Task: estimate the RPBE on rescaled r2SCAN geometries result for an additional B atom in a-Ta$_{36}$Si$_{14}$N$_{50}$ (in one cell, at the most stable site, with nearby atoms N 1.44, N 1.52, N 1.53, Si 2.19, Ta 2.58, Ta 2.71, Ta 2.95 Å away, without zero-point energy) (remark: not checked against measurements; a learned potential made the glass).
Answer: E$_{sol}$ per atom at the most stable site, α-rhombohedral B reference -0.52 eV

Q: What does PBE0-D3(BJ)//ωB97X-D3(BJ) give for the gas-phase ion-pair formation e⁻ + PtHMe(cod) → PtMe(cod)⁺ + H⁻ + e⁻ (cod: 1,5-cyclooctadiene) (remark: not checked against measurements)?
A: The thermochemical reaction threshold ΔE(0 K) is 8.66 eV.

Q: What does r2SCAN+rVV10 give for the etch step (*CH2)(*O)2SiF + H(g) → (*CH2)(*O)SiF• + *OH (H• breaking the Si-O back bond, from the O side; CH2 in place of one of the site's O neighbours) on α-cristobalite SiO$_{2}$(101) slab terminated by 4.9 single Si–OH groups per nm² of surface (periodic slab with a lateral area of 1.63 nm²)?
A: The zero-point energy correction to the reaction energy relative to the separated reactants is 0.24 eV.

Task: estimate the HISS result for a Ga dangling bond (backed by two As and one O) with added F near the interface of Al2O3 on Ga-terminated GaAs(001) (in GaAs, 0.5 Å from the lower cation-terminated GaAs(001)/Al$_{2}$O$_{3}$ interface (no. 2)) (remark: one site in one model; the site was built around H, so may be tight; a lower structure may be missing; not checked against measurements).
Answer: passivation reaction energy E$_{r}$ (products minus reactants) using F$_{2}$ molecules as the reference, with the Fermi level halfway between the GaAs band edges -4.73 eV and passivation reaction energy (negative if exothermic) from HF, releasing 1/2 H$_{2}$, Fermi level at mid-gap of GaAs -1.69 eV

Task: estimate the HISS result for the point defect $\mathrm{W_{Ti}}$ in rutile titanium(IV) oxide (P4$_{2}$/mnm) (net magnetization 0 μB (q = +2), 1 μB (q = +1)) (remark: depends on the cell's size; this method missed its lab check).
Answer: trap level E$_{t}$ − E$_{v}$ (2+/+) 3.39 eV and trap depth E$_{c}$ − E$_{t}$ (2+/+) 0.77 eV

Q: What does PBEsol + defect scattering theory give for an added Si atom in PdSi (Pnma) (having taken the site of one Pd, which it pushed off) (remark: not checked against measurements; less reliable, as a host atom has left its site)?
A: The Tr(Δρ$_{0}$)/(3c) (c → 0) is 37.9 μΩ cm per at.%.

Task: estimate the optB88-vdW on rev-vdW-DF2 geometries result for an ordered monolayer of the amine C10H6F17N (R-NH2 → RNH2*, R = 1H,1H,2H,2H-perfluorodecyl) on unfunctionalized Cu$_{2}$O(111) (areal density 2.15 nm⁻², 2-molecule supercell) (remark: this kind of calculation missed its lab check; such changes were mostly too negative; a non-stoichiometric surface may be more stable; includes a rearrangement of the surface).
Answer: coating-induced vacuum level shift without band bending -1.38 eV

Task: estimate the LC-ωPBE-D3(BJ)/SMD//B3LYP-D4 result for the HF-mediated oxidation of the Si-Si linkage of cluster Si(SiH$_{3}$)$_{2}$F-SiH$_{3}$ (silicon model) by peracetic acid in H2O (3 extra waters included explicitly, relative to the preassociated etchant at 1 M, multistep oxidation path) (remark: this method missed its lab check).
Answer: activation free energy at 25 °C (largest rise from the reactants or any earlier minimum) 99.7 kJ/mol and log10 of the Eyring rate constant per bond (s⁻¹) at 25 °C and 1 M preassociated etchant -4.7

Q: What does transition-state theory on r2SCAN+rVV10 give for Zn adatom at a close-packed Al(100) step (remark: this method missed its lab check on barriers)?
A: The interlayer mass-transport rate per path, hopping mechanism, downward, at 25 °C is 0.32 s⁻¹, the interlayer mass-transport rate per path, hopping mechanism, downward, at 100 °C is 150 s⁻¹, the interlayer mass-transport rate per path, hopping mechanism, downward, at 250 °C is 170000 s⁻¹ and the interlayer mass-transport rate per path, hopping mechanism, downward, at 400 °C is 8.5e+06 s⁻¹.

Q: What does r2SCAN meta-GGA give for Si self-diffusion along the Σ11 (113)[1-10] symmetric tilt grain boundary in diamond-cubic Si (charge 0) (remark: not checked against measurements; not relaxed in its magnetic state)?
A: The activation energy difference relative to bulk diffusion, along the easiest direction is -1.45 eV.

Task: estimate the B3LYP-D4/C-PCM result for Si–Sn oxidation by H$_{2}$O$_{2}$(aq) in SiGeSn modeled as the SiF$_{3}$-SnH$_{3}$ cluster (3 extra explicit H2O, [etchant] = 1 M, multistep oxidation pathway) (remark: this method missed its lab check; a lower path may exist).
Answer: ΔG(lower → upper point) at T = 25 °C using the barrier-determining pair from ωB97M-V 61.7 kJ/mol

Task: estimate the r2SCAN+rVV10 + harmonic transition-state theory on rescaled r2SCAN geometries and vibrations result for migration of the B interstitial in cubic NbC (columbium carbide) (Fm-3m) (p(B$_{2}$H$_{6}$) = p(H$_{2}$) = 1 bar, assuming a dilute solution and no compound formation) (remark: not checked against measurements; the defect's cell may have distorted, which slightly raises its energy).
Answer: log10 P (permeability in atoms/m/s, T = 100 °C) -31.8, log10 P (permeability in atoms/m/s, T = 400 °C) -5.3 and log10 P (permeability in atoms/m/s, T = 800 °C) 7.1